First-principles data

At the DFT-r2SCAN level, MoRuP [P-62m] shows an average Bader charge of Mo of 0.88 e, an average Bader charge of Ru of -0.24 e and an average Bader charge of P of -0.64 e.